Simulation summary

At the r²SCAN level, ordered PtI0.5BrCl1.5 [Cc] shows an energy of mixing from PtI2Br and PtBrCl2 in the C2/c structure of 0.604 meV/atom.